Computed values

hybrid DFT (HSE06) run on wurtzite ZnO (space group No. 186), Zn-site Os, charge +1, spin 3/2, about Cs symmetry, nucleus: Zn with 4 O at 1.95 to 1.97 Å, 3.53 Å from the atom with the most spin, mean of 2 alike (remark: the ground state is unsure; the isotropic part lacks core polarization) finished: isotropic ⁶⁷Zn hyperfine coupling a = 3.04 MHz, axial ⁶⁷Zn hyperfine coupling b (A∥ = a + 2b) = 0.23 MHz